compound	method	result
Mg-doped GaN	VASP (PBE)	defect level position above Ev 0.1372 eV; decimal logarithm of the coefficient of hole capture -5.72 cm³/s; DLTS signal peak temperature Tp 64.3 K; coefficient of radiative electron capture 3.72 10⁻¹³ cm³/s
10 nm layer of Ga₁₈In₁₈N₃₆:Hg	VASP (PBE+U)	defect level position above Ev 0.7218 eV; nonradiative electron capture barrier 0.284 eV; base-10 logarithm of the SRH lifetime τ_SRH -6.50 s
10 nm layer of Ga₂₄In₁₂N₃₆:Ba	VASP (PBE+U)	defect level position above Ev 0.9872 eV; nonradiative electron capture barrier 0.228 eV; base-10 logarithm of the SRH lifetime τ_SRH -7.19 s; log₁₀ of the internal quantum efficiency at a current density of 10 A/cm² 1.50 %